Q: What does MACE-MPA-0 (machine-learned potential) give for La₂Pd₂Ge in #71?
A: The shear modulus (VRH average) is 19.33 GPa, the Young's modulus E in the Hill approximation is 53.04 GPa, the polycrystalline Poisson's ratio ν (Hill average) is 0.372, the speed of sound (longitudinal, polycrystalline) is 3.431 km/s, the transverse wave speed cT in a polycrystalline solid is 1.548 km/s and the Debye temperature derived from elastic moduli is 182.3 K.

Q: What does GGA-PBEsol give for ZrPt₂ in #139?
A: The average volume per atom is 17.1 Å³/atom.

Q: What does r²SCAN give for Zr2PdSb3 in P-4m2 (remark: without LO-TO splitting)?
A: The highest-frequency Γ mode without LO–TO splitting is 192 cm-1.

Task: estimate the GGA-PBEsol result for In4N3As in Pm (remark: without LO-TO splitting).
Answer: highest-frequency Γ mode without LO–TO splitting 528 cm-1